First-principles data

Crystal	Case	Functional	Remark	Result
(0001)-oriented AlN with OH (θ = 0.75) and H2O (θ = 0.25) preadsorbed on separate top Al atoms, plus HCl adsorbed at an areal density of 8.0 × 10¹⁴ cm⁻²	1.00 nm² surface cell	r²SCAN+rVV10	a rebuilt layer, which a real surface needn't reach; the polar slab has an unscreened field; the starting surface has a lower form	q_H from Bader charge analysis, averaged over added H with 1 N in the first coordination shell 0.39 e; average H–N bond length of added H bonded to 1 N 1.024 Å
hydroxylated α-Al2O3(1-102), with 4.1 terminal OH and 4.1 bridging OH per nm², after adsorbing 3.3 HF per nm²	1.22 nm² surface cell	r²SCAN+rVV10	the starting surface has a lower form	q_H from Bader charge analysis, averaged over added H with 1 O in the first coordination shell 0.65 e; average H–O bond length of added H bonded to 1 O 0.988 Å
β-Si3N4(0001) with 6.0 NH2 and 6.0 NH per nm², after adsorbing 5.3 HF per nm²	1.50 nm² cell	r²SCAN+rVV10	-	q_F from Bader charge analysis, averaged over added F with 1 Si in the first coordination shell -0.89 e; average F–Si bond length of added F bonded to 1 Si 1.604 Å
4H-SiC(11-20), originally bare, with an adsorbed HBr density of 0.9 nm⁻²	1.07 nm² surface cell	r²SCAN+rVV10	-	q_Br from Bader charge analysis, averaged over added Br with 1 Si in the first coordination shell -0.73 e; average Br–Si bond length of added Br bonded to 1 Si 2.239 Å
initially clean NiSi(010) (Pnma setting, b the shortest axis) after adsorption of 10.6 O/nm²	1.13 nm² surface cell	r²SCAN+rVV10	a rebuilt layer, which a real surface needn't reach; the starting surface has a lower form	q_O from Bader charge analysis, averaged over added O with 2 Si in the first coordination shell -1.66 e; average O–Si bond length of added O bonded to 2 Si 1.636 Å
a rearranged form of α-cristobalite SiO2(101) with NH2, after replacing 3.7 NH2 per nm² by F	1.63 nm² cell	r²SCAN+rVV10	the surface is metastable, as it has a lower form	q_F from Bader charge analysis, averaged over added F with 1 Si in the first coordination shell -0.86 e; average F–Si bond length of added F bonded to 1 Si 1.574 Å
initially clean monoclinic WO3(001) with 5.5 O per nm² each replaced by 2 Br	1.08 nm² surface cell	r²SCAN+rVV10	a rebuilt layer, which a real surface needn't reach	q_Br from Bader charge analysis, averaged over added Br with 1 W in the first coordination shell -0.37 e; average Br–W bond length of added Br bonded to 1 W 2.457 Å
HF-covered tetragonal SrTiO3(001), SrO-terminated, at 5.0 HF per nm², starting from the bare surface	1.21 nm² surface cell	r²SCAN+rVV10	a rebuilt layer, which a real surface needn't reach	q_F from Bader charge analysis, averaged over added F with 2 Sr in the first coordination shell -0.84 e; average F–Sr bond length of added F bonded to 2 Sr 2.400 Å
Si(111)-(2×2) with adatoms and rest atoms, originally bare, with an adsorbed HBr density of 7.8 nm⁻²	1.53 nm² surface cell	r²SCAN+rVV10	a rebuilt layer, which a real surface needn't reach	q_Br from Bader charge analysis, averaged over added Br with 1 Si in the first coordination shell -0.68 e; average Br–Si bond length of added Br bonded to 1 Si 2.222 Å
HBr-covered GaN(10-10) (4.1 HBr/nm², initially bare)	0.99 nm² surface cell	r²SCAN+rVV10	-	q_H from Bader charge analysis, averaged over added H with 1 N in the first coordination shell 0.41 e; average H–N bond length of added H bonded to 1 N 1.024 Å
CoSi2(111) with an Si-Co-Si surface trilayer, originally bare, with an adsorbed O density of 0.9 atoms nm⁻²	1.10 nm² surface cell	r²SCAN+rVV10	-	Bader charge averaged over added O bonded to 1 Co and 1 Si -1.37 e; mean length of the O–Co bonds of added O bonded to 1 Co and 1 Si 1.918 Å; mean oxygen–silicon bond length for newly added oxygen bonded to 1 cobalt and 1 silicon 1.608 Å
clean GaAs(110) surface after uptake of 5.9 F atoms/nm²	1.35 nm² surface cell	r²SCAN+rVV10	a rebuilt layer, which a real surface needn't reach	q_F from Bader charge analysis, averaged over added F with 2 Ga in the first coordination shell -0.78 e; average F–Ga bond length of added F bonded to 2 Ga 1.956 Å
Si0.5Ge0.5(100) p(2×2) buckled-dimer surface with 1.6 H atoms nm⁻² adsorbed on the initially clean surface	1.23 nm² surface cell	r²SCAN+rVV10	one random arrangement of the alloy	q_H from Bader charge analysis, averaged over added H with 1 Si in the first coordination shell -0.67 e; average H–Si bond length of added H bonded to 1 Si 1.493 Å